Calculated properties

r²SCAN ΔSCF on r²SCAN+rVV10 geometries gives an O atom (in Cl3HMoO2; bonded to O and Mo) of the adsorbed product of the step O-MoCl4* + H2O2 → O-MoCl3(OOH)* + HCl (earlier: MoCl5 binds at O-H and loses Cl as HCl) on SiO2(101) (α-cristobalite, single SiOH: 4.9 nm⁻²) (adsorbed at a surface density of 0.61 × 10¹⁴ per cm²) (remark: not checked against measurements; the product may have lower forms) an initial-state contribution to the O 1s XPS shift relative to O bonded to H and O in the isolated H2O2 molecule of 1.54 eV.